DFT results

Ti3V2Co2B12 in Immm, No. 71 was studied in r²SCAN, where its mass per unit volume equals 5.33 g/cm3, its E_coh equals 6.46 eV per atom and its electronic DOS g(E_F) equals 0.284 per eV per atom.
Ba5TeS4 in R-3m was studied in r²SCANh, where its calculated minimum direct band gap equals 2.66 eV, its mass per unit volume equals 4.47 g/cm3 and its signed distance to the hull of all other phases (positive above) equals 20 meV/atom.
the TaFe2(311) surface in Fd-3m, No. 227 was studied in r²SCAN, where its γ_surf equals 2.89 J/m2.
Mg2HgO3 in P-1 was studied in r²SCAN+rVV10, where its net magnetic moment μ equals 0.00 μB per atom.
FrPtTlSb2 in Cmcm was studied in r²SCAN, where its net magnetic moment μ equals 0.00 μB per atom.
MgB4O7 (magnesium tetraborate) in Cmcm, No. 63 was studied in r²SCAN+rVV10, where its mass per unit volume equals 3.31 g/cm3, its signed distance to the hull of all other phases (positive above) equals -28 meV/atom and its E_coh equals 6.64 eV per atom.
Dy2Mn3Co7 in R3m, No. 160 was studied in r²SCAN (remark: 4f moments left out), where its net magnetic moment μ equals 1.86 μB per atom.
La3Sn in P63/mmc, No. 194 was studied in r²SCAN, where its mass per unit volume equals 6.88 g/cm3, its signed distance to the hull of all other phases (positive above) equals 18 meV/atom, its E_coh equals 4.29 eV per atom and its electronic DOS g(E_F) equals 1.18 per eV per atom.
Within r²SCAN+rVV10, the In2SnTe(11-26) surface in R3m, No. 160 is found to have a γ_surf of 0.44 J/m2.
Within the learned potential PET-MAD, at its own relaxed structure and not DFT's, Ag2Sr2O3 in P21/c, No. 14 is found to have a volume after relaxation with a machine learning potential of 16.48 Å^3/atom, a MLIP formation energy (MLIP-relaxed structures) of -1.701 eV per atom and a ΔE_MLIP vs. competing phases (all phases MLIP-relaxed) of 118 meV/atom.
columbite-type nickel metavanadate was studied in r²SCAN+U, where its formation energy equals -2.10 eV per atom.
Within r²SCAN, Au6AlSi in I-42m is found to have a net magnetic moment μ of 0.00 μB per atom.
A (10-10)-oriented surface of Li2O (lithium oxide) in P63/mmc, No. 194 was studied in r²SCAN, where its γ_surf equals 0.10 J/m2.
Within r²SCAN+U, MnFeSc2O6 in Ibca, No. 73 is found to have a maximum magnetic moment on an individual atom of 3.97 Bohr magnetons, a saturation magnetisation μ_0M_s of 0.00 T and an E(lowest non-FM order) − E(FM) of -13 meV per magnetic atom.
Sr5C2Te in P-6m2, No. 187 was studied in r²SCAN, where its atomic volume equals 41.9 Å^3/atom.
Fe7Al8 in C2221, No. 20 was studied in GGA-PBEsol, where its atomic volume equals 12.8 Å^3/atom.